Computed values

HSE06 on r2SCAN geometries run on amorphous 3:1:2 indium-gallium-zinc oxide, In atom (bonded to 6 O; 2.67 Å from the defect) at interstitial H (charge -1; as H on metal; nearest metals Zn at 1.8 Å, In at 1.9 Å, Zn at 2.5 Å, In at 2.7 Å and Ga at 3.3 Å) (remark: such values missed their lab check, which had only other elements; a learned potential made the glass; usually not the lowest form at this charge; includes a lasting rearrangement of the glass) finished: ¹¹⁵In quadrupole coupling C_Q (eQV_zz/h) = 315 MHz
HSE06 on r2SCAN geometries run on low-density a-InGaZnO4 model with ρ = 5.53 g·cm⁻³, In atom (bonded to 5 O; 3.81 Å from the defect) at interstitial H (charge -1; as H on metal; nearest metals Zn at 1.6 Å, Zn at 1.7 Å, Zn at 2.9 Å, Zn at 3.1 Å and In at 3.3 Å) (remark: such values missed their lab check, which had only other elements; a learned potential made the glass; usually not the lowest form at this charge) finished: ¹¹⁵In quadrupole coupling C_Q (eQV_zz/h) = 284 MHz
r2SCAN meta-GGA run on amorphous In-Ga-Zn oxide (In:Ga:Zn = 2:3:1), In atom (bonded to 6 O; 3.89 Å from the defect) at an O vacancy (charge 0; the missing O was bonded to 1 In and 2 Ga; nearest metals Ga at 1.5 Å, Ga at 1.5 Å, In at 2.3 Å, Ga at 2.7 Å and Ga at 3.5 Å) (remark: such values missed their lab check, which had only other elements; a learned potential made the glass) finished: ¹¹⁵In quadrupole coupling C_Q (eQV_zz/h) = 308 MHz, EFG asymmetry parameter η = 0.62
HSE06 on r2SCAN geometries run on amorphous indium-zinc oxide (5:1 In:Zn), In atom (bonded to 6 O; 3.11 Å from the defect) at interstitial H (charge -1; as H on metal; nearest metals In at 1.8 Å, In at 2.6 Å, In at 2.7 Å, In at 3.0 Å and In at 3.1 Å) (remark: such values missed their lab check, which had only other elements; a learned potential made the glass; usually not the lowest form at this charge) finished: ¹¹⁵In quadrupole coupling C_Q (eQV_zz/h) = 245 MHz
HSE06 on r2SCAN geometries run on amorphous indium-gallium oxide (3:1 In:Ga), In atom (bonded to 6 O; 3.57 Å from the defect) at interstitial H (charge -1; as a hydroxyl; nearest metals In at 2.6 Å, Ga at 2.6 Å, In at 2.8 Å, In at 2.8 Å and In at 3.1 Å) (remark: such values missed their lab check, which had only other elements; a learned potential made the glass; it may ionize in a larger cell; metals trap two of the electrons, and in HSE06 such forms are almost never as stable as charge +1; includes a lasting rearrangement of the glass) finished: ¹¹⁵In quadrupole coupling C_Q (eQV_zz/h) = -116 MHz
LAK on r2SCAN geometries run on amorphous In-Ga-Zn oxide (In:Ga:Zn = 5:1:3), In atom (bonded to 6 O; to 5 O without the defect; 3.86 Å from the defect) at an O vacancy holding one H (charge +1; as H on metal; the missing O was bonded to 1 Ga and 2 Zn; nearest metals Ga at 1.9 Å, Zn at 2.0 Å, Zn at 2.3 Å, In at 3.0 Å and Ga at 3.4 Å) (remark: such values missed their lab check, which had only other elements; a learned potential made the glass; the sign means little, as η is near 1) finished: ¹¹⁵In quadrupole coupling C_Q (eQV_zz/h) = -188 MHz
LAK on r2SCAN geometries run on amorphous 1:4:1 indium-gallium-zinc oxide, In atom (bonded to 4 O; to 5 O without the defect; 3.93 Å from the defect) at an O vacancy holding one H (charge -1; as H on metal; the missing O was bonded to 1 In and 2 Ga; nearest metals Ga at 1.7 Å, In at 1.8 Å, Ga at 2.3 Å, Ga at 3.2 Å and Ga at 3.3 Å) (remark: such values missed their lab check, which had only other elements; a learned potential made the glass; metals trap two of the electrons, and in HSE06 such forms are almost never as stable as charge +1) finished: ¹¹⁵In quadrupole coupling C_Q (eQV_zz/h) = 317 MHz
LAK on r2SCAN geometries run on amorphous 1:1:2 indium-gallium-zinc oxide, In atom (bonded to 4 O and 1 H; to 5 O without the defect; 2.21 Å from the defect) at an O vacancy holding one H (charge +1; as H on metal; the missing O was bonded to 1 In, 1 Ga and 2 Zn; nearest metals Zn at 2.0 Å, Zn at 2.0 Å, In at 2.2 Å, Ga at 2.5 Å and Zn at 3.4 Å) (remark: such values missed their lab check, which had only other elements; a learned potential made the glass) finished: ¹¹⁵In quadrupole coupling C_Q (eQV_zz/h) = 222 MHz
LAK on r2SCAN geometries run on amorphous 3:2:1 indium-gallium-zinc oxide, In atom (bonded to 4 O; to 5 O without the defect; 2.61 Å from the defect) at an O vacancy holding one H (charge +1; as H on metal; the missing O was bonded to 2 In and 1 Zn; nearest metals In at 1.9 Å, Zn at 2.3 Å, In at 2.6 Å, Ga at 2.9 Å and Ga at 3.3 Å) (remark: such values missed their lab check, which had only other elements; a learned potential made the glass; includes a lasting rearrangement of the glass) finished: ¹¹⁵In quadrupole coupling C_Q (eQV_zz/h) = 195 MHz
r2SCAN meta-GGA run on amorphous 4:2:3 indium-gallium-zinc oxide, In atom (bonded to 6 O at 2.10 to 2.36 Å), sample 4, generated by quenching, no defect introduced (remark: such values missed their lab check, which had only other elements; a learned potential made the glass) finished: ¹¹⁵In quadrupole coupling C_Q (eQV_zz/h) = 211 MHz, EFG asymmetry parameter η = 0.71
HSE06 on r2SCAN geometries run on amorphous 1:1:4 indium-gallium-zinc oxide, In atom (bonded to 5 O; to 6 O without the defect; 2.60 Å from the defect) at an O vacancy holding two H (charge +2; as one H on metal and a hydroxyl; the missing O was bonded to 1 In and 3 Zn; nearest metals Zn at 1.9 Å, Zn at 2.0 Å, Zn at 2.4 Å, In at 2.6 Å and Ga at 3.1 Å) (remark: such values missed their lab check, which had only other elements; a learned potential made the glass) finished: ¹¹⁵In quadrupole coupling C_Q (eQV_zz/h) = 94 MHz
r2SCAN meta-GGA run on amorphous 2:1:3 indium-gallium-zinc oxide, In atom (bonded to 5 O at 2.07 to 2.23 Å), sample 2, generated by quenching, no defect introduced (remark: such values missed their lab check, which had only other elements; a learned potential made the glass) finished: ¹¹⁵In quadrupole coupling C_Q (eQV_zz/h) = 366 MHz, EFG asymmetry parameter η = 0.26
LAK on r2SCAN geometries run on amorphous indium-zinc oxide (1:1 In:Zn), In atom (bonded to 5 O; to 6 O without the defect; 2.53 Å from the defect) at an O vacancy holding two H (charge 0; as two H on metals; the missing O was bonded to 4 In; nearest metals In at 2.1 Å, In at 2.1 Å, In at 2.3 Å, In at 2.5 Å and In at 3.5 Å) (remark: such values missed their lab check, which had only other elements; a learned potential made the glass; includes a lasting rearrangement of the glass) finished: ¹¹⁵In quadrupole coupling C_Q (eQV_zz/h) = -211 MHz
HSE06 on r2SCAN geometries run on amorphous indium-zinc oxide (1:3 In:Zn), In atom (bonded to 6 O; to 5 O without the defect; 2.47 Å from the defect) at interstitial H (charge -1; as a hydroxyl; nearest metals Zn at 2.4 Å, In at 2.5 Å, Zn at 2.6 Å, In at 2.6 Å and Zn at 2.8 Å) (remark: such values missed their lab check, which had only other elements; a learned potential made the glass; metals trap two of the electrons, and in HSE06 such forms are almost never as stable as charge +1; includes a lasting rearrangement of the glass) finished: ¹¹⁵In quadrupole coupling C_Q (eQV_zz/h) = 140 MHz
HSE06 on r2SCAN geometries run on amorphous In-Ga-Zn oxide (In:Ga:Zn = 2:1:2), In atom (bonded to 6 O at 2.11 to 2.38 Å), defect-free, quenched sample 2 (remark: such values missed their lab check, which had only other elements; a learned potential made the glass) finished: ¹¹⁵In quadrupole coupling C_Q (eQV_zz/h) = 154 MHz
r2SCAN with semicore states run on amorphous 10:1:1 indium-gallium-zinc oxide, In atom (bonded to 5 O at 2.08 to 2.19 Å) (the higher in coupling of 2 such), sample 4, generated by quenching, no defect introduced (remark: such values missed their lab check, which had only other elements; a learned potential made the glass) finished: ¹¹⁵In quadrupole coupling C_Q (eQV_zz/h) = 223 MHz
r2SCAN meta-GGA run on amorphous In-Ga-Zn oxide (In:Ga:Zn = 3:1:1), In atom (bonded to 6 O at 2.10 to 2.28 Å), defect-free, quenched sample 1 (remark: such values missed their lab check, which had only other elements; a learned potential made the glass) finished: ¹¹⁵In quadrupole coupling C_Q (eQV_zz/h) = -223 MHz, EFG asymmetry parameter η = 0.49
LAK on r2SCAN geometries run on amorphous 2:2:1 indium-gallium-zinc oxide, In atom (bonded to 5 O; 3.32 Å from the defect) at interstitial H (charge -1; as H on metal; nearest metals Ga at 1.6 Å, In at 2.5 Å, Zn at 3.3 Å, Zn at 3.3 Å and In at 3.3 Å) (remark: such values missed their lab check, which had only other elements; a learned potential made the glass; usually not the lowest form at this charge) finished: ¹¹⁵In quadrupole coupling C_Q (eQV_zz/h) = 97 MHz
r2SCAN with semicore states run on amorphous 2:1:1 indium-gallium-zinc oxide, In atom (bonded to 6 O at 2.10 to 2.32 Å), sample 6, generated by quenching, no defect introduced (remark: such values missed their lab check, which had only other elements; a learned potential made the glass) finished: ¹¹⁵In quadrupole coupling C_Q (eQV_zz/h) = 180 MHz
r2SCAN meta-GGA run on amorphous indium-gallium oxide (2:1 In:Ga), In atom (bonded to 5 O at 2.12 to 2.25 Å), sample 1, generated by quenching, no defect introduced (remark: such values missed their lab check, which had only other elements; a learned potential made the glass; the sign means little, as η is near 1) finished: ¹¹⁵In quadrupole coupling C_Q (eQV_zz/h) = -223 MHz, EFG asymmetry parameter η = 0.97
r2SCAN meta-GGA run on amorphous indium-gallium oxide (1:2 In:Ga), In atom (bonded to 6 O; 3.30 Å from the defect) at an O vacancy (charge +2; the missing O was bonded to 1 In and 2 Ga; nearest metals In at 1.9 Å, Ga at 2.0 Å, Ga at 2.1 Å, In at 3.3 Å and In at 3.4 Å) (remark: such values missed their lab check, which had only other elements; a learned potential made the glass; includes a lasting rearrangement of the glass) finished: ¹¹⁵In quadrupole coupling C_Q (eQV_zz/h) = 222 MHz, EFG asymmetry parameter η = 0.74
r2SCAN meta-GGA run on amorphous indium-gallium oxide (1:1 In:Ga), In atom (bonded to 6 O at 2.06 to 2.36 Å), sample 1, generated by quenching, no defect introduced (remark: such values missed their lab check, which had only other elements; a learned potential made the glass) finished: ¹¹⁵In quadrupole coupling C_Q (eQV_zz/h) = -237 MHz, EFG asymmetry parameter η = 0.10
r2SCAN meta-GGA run on amorphous indium-zinc oxide (2:1 In:Zn), In atom (neighbours O at 2.07, 2.07, 2.11, 2.16 and 2.36 Å; nearest metal Zn at 3.11 Å; 2.34 Å from the defect) at an O vacancy (charge +2; the missing O was bonded to 4 In; nearest metals In at 2.0 Å, In at 2.1 Å, In at 2.3 Å, In at 2.6 Å and In at 3.4 Å) (remark: such values missed their lab check, which had only other elements; a learned potential made the glass) finished: ¹¹⁵In quadrupole coupling C_Q (eQV_zz/h) = -197 MHz, EFG asymmetry parameter η = 0.54
r2SCAN with semicore states run on amorphous 4:1:1 indium-gallium-zinc oxide, In atom (bonded to 5 O at 2.04 to 2.33 Å), sample 4, generated by quenching, no defect introduced (remark: such values missed their lab check, which had only other elements; a learned potential made the glass) finished: ¹¹⁵In quadrupole coupling C_Q (eQV_zz/h) = -324 MHz